Computed values

Calculations on TlSbSeTe [Pmm2] with PET-OMat-S (machine-learned potential) (remark: doubtful: it includes the strain energy of another functional's geometry) yield a formation energy of -0.16 eV per atom.
With PET-OMat-S (machine-learned potential), we obtain for Sn3Ag12Sb [Pmm2] ([100] axis strained uniaxially by +1%) an energy relative to the unstrained cell of 0.302 meV/atom and a uniaxial stress, positive in tension of 0.477 GPa.